Computed values

We ran DFT-r2SCAN on Ba3STe2 [P-3m1] and found that its ΘD (elastic) is 196.1 K.

When SnSi3CGe3 [Pmm2] is calculated with DFT-PBEsol, the ΘD (elastic) is 433.8 K.

When Y4As3Sb [Cmmm] is calculated with DFT-HSE06, the ΘD (elastic) is 337.7 K.

When YAlIn2F8 [P-1] is calculated with PET-MAD-S 1.6 (machine-learned potential), the ΘD (elastic) is 271.1 K.

When MgAg2SiS4 [I-4] is calculated with DFT-HSE06, the ΘD (elastic) is 266.5 K.

We ran HSE12s on Y2GaAl [P4/mmm] and found that its ΘD (elastic) is 327.9 K.

We ran DFT-PBEsol on LiPbSeI [R3m] and found that its ΘD (elastic) is 171.3 K.

When Ca4Ir2Pt2C3N [Fmmm] is calculated with DFT-PBEsol, the ΘD (elastic) is 322.7 K.

When Zn3Se2Te [P3m1] is calculated with optPBE-vdW, the ΘD (elastic) is 239.7 K.

We ran DFT-PBEsol on Al2B4N3P3 [C222] and found that its ΘD (elastic) is 913.0 K.

When Cs3LiBr4 [Pm-3m] is calculated with DFT (LDA), the ΘD (elastic) is 132.3 K.

We ran MACE-MPA-0 (machine-learned potential) on MoNi3 [P63/mmc] and found that its ΘD (elastic) is 443.9 K.

We ran DFT (LDA) on Ga3AlAs2Sb2 [Pmm2] and found that its ΘD (elastic) is 304.4 K.

When ZrPd8 [I4/mmm] is calculated with DFT-PBEsol, the ΘD (elastic) is 328.4 K.

When BeZn4Se4Te [Imm2] is calculated with DFT-PBEsol, the ΘD (elastic) is 281.6 K.

We ran DFT-PBEsol on Sc2GaAlN4 [I-4] and found that its ΘD (elastic) is 537.6 K.